Computed values

At the r²SCAN ΔSCF on r²SCAN+rVV10 geometries level, an F atom (in CF; bonded to C) of reacted CF3 (split into CF (on Ru) and 2 × F (on Al and Ru)) on bare RuAl(110) (coverage 1.00 per nm²) (remark: its lab check passed, but had no case like this; other products may be lower) shows a core-level F 1s binding energy (from the Fermi level, calibrated to one measured line) of 687.75 eV. At the r²SCAN ΔSCF on r²SCAN+rVV10 geometries level, an F atom (in F3Si; bonded to Si; one of 3 alike) of reacted SiF4 (split into F3Si (on Co) and F (on Si)) on adsorbate-free (111) surface of CoSi2 with Si/Co/Si as its top three atomic layers (adsorption density 0.91 nm⁻²) (remark: its lab check passed, but had no case like this; other products may be lower) shows a core-level F 1s binding energy (from the Fermi level, calibrated to one measured line) of 685.07 eV.